w-Al0.67Sc0.33N(0001) capacitor (Pt(001) electrodes, shorted, V = 0), 8 cation planes thick, ordered alloy with zigzag chains of the rarer cation, fcc Pt strained to fit the film, abrupt single-domain model, at the interface that the polarization points toward by r²SCAN+rVV10 (remark: not checked against measurements; the electrode is strained by up to 5.8%) → density of atomic contacts across the interface between film-side Sc and electrode-side Pt 15.7 per nm², min. contact length (film Sc to electrode Pt) 2.78 Å, mean contact distance between the film's scandium and the electrode's platinum atoms 3.05 Å